When cubic LaSeCl (F-43m) is calculated with GW (G0W0@PBE) (remark: doubtful: the result may have an error that comes from the set-up or the analysis), the strong optical absorption onset E_onset at 10 μm⁻¹ is 5.586 eV, the 589 nm reflectivity is 13.42 %, the refractive index at 589 nm is 2.156, the refractive index at 193 nm is 2.466 and the imaginary refractive index (193 nm) is 1.315. We ran PET-OMat-S (machine-learned potential) on rhombohedral ScSbCo2O6 (R3) (remark: not the ground state) and found that its c44 is 77.25 GPa, its Poisson's ratio νH in the Hill approximation is 0.303, its polycrystalline P-wave velocity is 6.934 km/s, its transverse sound velocity vt of the polycrystalline aggregate is 3.684 km/s and its Debye temperature (elastic) is 544.5 K. We ran r2SCAN+D3(BJ) on SrCu2Te2 (I4/mmm) (+1.2% uniaxial strain along [100]) and found that its calculated min. direct gap is 0.757 eV. When trigonal Zr2PtS2Se4 (P3m1) is calculated with r2SCAN+rVV10, the calculated min. direct gap is 1.008 eV. We ran GFN1-xTB (tight binding) on monoclinic ZrTi2SnS8 (P2/m) ((001)-plane biaxial strain: +1.5%) (remark: doubtful: it relaxed to a cell whose proportions differ from the given one's by over 8%) and found that its V/N is 18.3 Å³/atom. When monoclinic Rb2TiF4Cl2 (C2/m) is calculated with GGA-PBEsol, the lowest zone-center optical phonon frequency (negative if imaginary) is 35.74 cm⁻¹, the ε∞ (isotropic average) is 2.615 and the zero-frequency electronic refractive index (directional average) is 1.617. We ran HSE on cubic MgO2 (Pa-3) (+1.5% uniaxial deformation along [001]) and found that its density ρ is 3.285 g/cm^3, its mean NN distance is 1.667 Å, its minimum first-shell distance around Mg is 2.079 Å, its d_max from Mg to its first coordination shell is 2.108 Å and its mean strain normal to the load axis is -0.335 %. In experiments on unstrained MgO2 (Pa-3), the density is 3.3 g/cm³. When monoclinic Al2Te3 (Cc) (external pressure of 1.5 GPa) is calculated with r²SCAN, the lowest zone-center optical phonon frequency (negative if imaginary) is 46.14 cm⁻¹, the ε∞ (isotropic average) is 7.413 and the zero-frequency electronic refractive index (directional average) is 2.723.